Simulation summary

Pd2CuAl in Fm-3m / DFT (r2SCAN) / formation energy -0.64 eV/atom
BiBaSbB2O7 in R3 / SCAN (remark: doubtful: it includes the strain energy of another functional's geometry) / formation energy -2.25 eV/atom